Calculated properties

* AlSb cluster model Al(OH)₂(H₂O)-SbH₂ in the intermediate state of its Al–Sb bond-breaking reaction with OH⁻ in water, 3 further explicit waters, etchant at 1 mol/L, hydrolysis; at this point: with the bond broken and no new group other than water on the metal: ωB97M-V/SMD//B3LYP-D4 intrinsic atomic orbital charge on the central Al 1.54 e, intrinsic atomic orbital charge on the leaving Sb -0.53 e